Simulation summary

[B3LYP-D4/C-PCM with 12 explicit outer waters] aqueous [BiF4(H2O)]⁻, square pyramidal, singlet: average bismuth–fluorine bond length = 2.221 angstrom, mean bismuth–oxygen distance for inner-sphere water ligands = 2.447 angstrom, number of H-bonds donated by the solute to the outer waters = 2, count of accepted hydrogen bonds from outer-sphere water = 7
[B3LYP-D4/C-PCM with 12 explicit outer waters] [BiF2(OH)(H2O)2] species in an aqueous medium, square pyramidal, singlet: average bismuth–fluorine bond length = 2.224 angstrom, average bismuth–hydroxide bond distance = 2.120 angstrom, mean bismuth–oxygen distance for inner-sphere water ligands = 2.529 angstrom, number of H-bonds donated by the solute to the outer waters = 5, count of accepted hydrogen bonds from outer-sphere water = 5